First-principles data

crystal & symmetry & case & theory & surface energy γ [J m⁻²] \\
\hline
Ba2NF (10-10) surface & R-3m & 10.2 Å thin film & PET-MAD-S 1.6 (machine-learned potential) & 0.81 \\